Zr2GeP3 (space group P-4m2), on the lattice of Zr2GeAs3 | HSE06 | density of states within about 0.2 eV of the Fermi energy: 0.294 states/eV per atom
gallium niobium oxide (GaNbO$_4$) (space group C2/m), +1.5% uniaxial strain along [100] | SCAN | theoretical smallest direct gap: 4.345 eV